DFT results

Lu2TiO5 (C2/c) was studied in WC, where its mean electron mass equals 3.01 electron masses.